DyPtAl (Pnma) was studied in r²SCAN, where its electrons per atom (filled shells, Dy 5d) equals 2.1, its band centre from the Fermi level (filled shells, Dy 5d) equals -2.92 eV, its electrons per atom (filled shells, Pt 5d) equals 9.0, its band centre from the Fermi level (filled shells, Pt 5d) equals -4.05 eV, its electrons per atom (filled shells, Al 3p) equals 2.3 and its band centre from the Fermi level (filled shells, Al 3p) equals -3.18 eV.